First-principles data

Experiment gives O3PbTi (P4mm) a = 3.902, c = 4.156 Å (tetragonal perovskite, single crystal, 298 K, neutron diffraction). tetragonal O₃PbTi in P4mm, tetragonal was studied in GGA-PBEsol (remark: doubtful), where its c-axis length equals 4.263 Å.